Computed values

Calculations on Zn3SSeTe (space group Imm2) with OFR2 (remark: doubtful: it includes the strain energy of another functional's geometry) yield a formation energy per atom of -0.67 eV atom⁻¹.
Calculations on Au(Ge) in rhombohedral GeAs2Te4 (space group R-3m) (1 in every 4 substituted) with r2SCAN+SOC (remark: doubtful: it includes the strain energy of another functional's geometry) yield an energy of substitution of 0.37 eV.
Calculations on the (100) surface of CsGaBr4 (space group Pnma) (6.1 Å film) with HSE12 yield a computed direct band gap of 5.582 eV.
With r2SCAN, we obtain for trigonal AlNbCN (space group P3m1) a lattice parameter a of 3.238 angstrom and a c of 5.528 angstrom.
Calculations on Pt16GaCu15 (space group R-3m) with sX-LDA yield a mean density of states in a window of roughly ±0.4 eV centred on EF of 0.293 states/eV per atom.
With r2SCAN, we obtain for tetragonal ZrCuGe (space group P4/nmm) a mean density of states in a window of roughly ±0.2 eV centred on EF of 0.370 states/eV per atom.
With rev-vdW-DF2, we obtain for Si(C) (next to 6 Nb) in trigonal TaNb2MoC2 (space group P3m1) (1 in every 8 substituted) (remark: doubtful: it includes the strain energy of another functional's geometry) an energy of substitution of 3.55 eV.
Calculations on a (110)-oriented tetragonal ScPd5Zn4 surface (space group P4/mmm) (4.5 Å thick film) with r2SCAN yield a surface formation energy of 1.21 J/m².
With HSE06, we obtain for a (101)-oriented tetragonal Zr2TiGa2 surface (space group P4/mbm) (5.0 Å thick film) a computed E_gap of 0.00 eV.
Calculations on monoclinic Li2Al2Se3S (space group C2) with r2SCAN yield a formation energy referenced to the I-42d phases of LiAlS2 and LiAlSe2 of 3.534 meV per atom.
Calculations on monoclinic Sn4PtS8Se2 (space group Cm) with optB88-vdW yield an electron effective mass m* of 0.61 m0.
Calculations on a (11-20)-oriented trigonal Ba2H3I surface (space group P-3m1) (8.9 Å thick film) with LDA yield a computed E_gap of 2.58 eV.
With HSE06, we obtain for the (010) surface of TiW3 (space group Immm) (8.9 Å film) (remark: doubtful: it includes the strain energy of another functional's geometry) a surface formation energy of 3.26 J/m².
With r2SCAN+D3(BJ), we obtain for As(Se) (site 3 of 4) in monoclinic ordered Hf0.75Ti0.25Se2 (space group P2/m) (with 12.5% arsenic) a lattice parameter a of 8.852 angstrom, a lattice constant b of 3.671 angstrom, a c of 8.790 angstrom, a mean dopant–neighbour distance over the 3 closest atoms of 2.669 angstrom and a ΔV_atom/V_atom of -2.732 %.
Calculations on monoclinic GdBiO3 (space group Cm) with PBEsol yield a total magnetic moment per atom of 1.40 μ_B/atom.
With HSE06, we obtain for monoclinic Ca6SeTe2S3 (space group C2) a volume per atom of 26.8 A^3/atom.
With LDA, we obtain for a (110)-oriented tetragonal ordered Zr0.5Ti0.5O2 surface (space group I41md) (4.7 Å thick film) an electron affinity χ of 4.31 eV.
With r2SCAN+D3(BJ), we obtain for a sheet of PtSSe (space group Cm) (2 layers) (remark: doubtful) an ionisation energy of 5.61 eV.
With r2SCAN, we obtain for a sheet of monoclinic FeNiSe4 (space group C2/m) (1L) (remark: doubtful: it includes the strain energy of another functional's geometry) a formation energy per atom of -0.24 eV atom⁻¹.
With HSE06, we obtain for the (100) surface of Co2Ni8Zn (space group C2/m) (18.2 Å film) a computed E_gap of 0.00 eV.
With r2SCAN+rVV10, we obtain for N(O) (next to 3 Lu) in hexagonal Y2LuScO6 (space group P-6m2) (1 in every 18 substituted) a total spin moment per cell of 1 μ_B and a maximum local spin moment of 0.585 μ_B.
Calculations on Ir substituting for Sn in alpha-SnS (space group Pnma) (1 in 16) with HSE06 yield an energy of substitution of 1.96 eV.
Calculations on orthorhombic Ti6Ag5Au3 (space group Amm2) with MACE-MPA-0 (machine-learned potential) yield a polycrystalline transverse sound velocity of 2.021 km s⁻¹ and a Debye temperature from elastic constants of 262.4 K.
Calculations on a neutral C vacancy in GeSiC (space group P-3m1) (24-atom cell, from the pure elements) with r2SCAN yield an energy of formation of 1.24 eV.
With HSE06, we obtain for a (11-20)-oriented trigonal Rb2NaIrCl6 surface (space group P-3m1) (7.0 Å thick film) an ionisation energy of 6.33 eV.
With SevenNet-l3i5 (machine-learned potential), we obtain for a (100)-oriented orthorhombic YAsO surface (space group Imm2) (9.8 Å thick film) (remark: doubtful: the cell's symmetry or starting geometry may have kept it from a lower structure) a surface formation energy of 0.92 J/m².
Calculations on Zn(V) in wolframite-type indium orthovanadate (space group P2/c) (1 in every 4 substituted) with r2SCAN yield a lattice parameter a of 4.812 angstrom, a lattice constant b of 5.574 angstrom, a c of 5.000 angstrom, a mean dopant–neighbour distance over the 6 closest atoms of 2.027 angstrom and a ΔV_atom/V_atom of 1.661 %.
Calculations on Cs2RuCl5Br (space group I4mm) with PBEsol+DMFT yield a largest long-lived d-shell local moment in the paramagnetic state of 1.757 μ_B and a maximum short-time (τ = 0) d-shell moment of 2.137 μ_B.
With HSE06, we obtain for Va(Si)⁰ in tetragonal V2MoSi (space group P42/mmc) (32-site supercell, all Δμ = 0 relative to the elemental phases) (remark: doubtful: it includes the strain energy of another functional's geometry) an energy of formation of 5.87 eV.
Calculations on a (110)-oriented tetragonal Fe5Pt2PdNi2 surface (space group P4/mmm) (5.6 Å thick film) with r2SCAN (remark: doubtful) yield a near-EF spin polarization of -58.27 %.
Calculations on a neutral Ga interstitial in YPdGa2Al4 (space group P4/mmm) (32-atom cell) with HSE06 yield a mean density of states in a window of roughly ±0.4 eV centred on EF of 0.187 states/eV per atom.
With HSE06, we obtain for the (10-10) surface of CoAg (space group P-3m1) (7.0 Å film) (remark: doubtful: it includes the strain energy of another functional's geometry) a surface formation energy of 1.00 J/m².